* SnPtS4 (P-3m1): optB88-vdW mean electron effective mass 0.45 electron masses
* CsRbNa2TiTe4 (P2): r2SCAN+D3(BJ)-ATM (remark: doubtful) mean electron effective mass 4.38 electron masses